Calculated properties

| Compound | Functional | Remark | Energy of dissociation at 0 K [eV] |
|---|---|---|---|
| gas-phase dissociation MoO(OMe)2⁺ → MoO(OMe)⁺ + OCH3 | ωB97M-V//ωB97X-D3(BJ) | not checked against measurements | 4.18 |
| dissociation of gaseous AlCl₂(NH₂)⁺ into AlCl(NH₂) and Cl⁺ | ωB97M-V//ωB97X-D3(BJ) | not checked against measurements | 8.26 |